wurtzite AlN in P63mc, Ge on Al's site next to interstitial N, charge -1, spin 1/2, about Cs symmetry, nucleus: Al with 4 N at 1.87 to 1.89 Å, 4.94 Å from the atom with the most spin, mean of 2 alike; HSE06 (remark: this charge is never the stable one); ²⁷Al C_Q: 2.20 MHz; EFG asymmetry parameter η: 0.39; net spin within the atom's Voronoi cell: 0.004 electrons; net s-electron spin within the atom's projector augmented-wave sphere: 0.002 electrons; local p-channel spin population (PAW-sphere projection): 0.002 electrons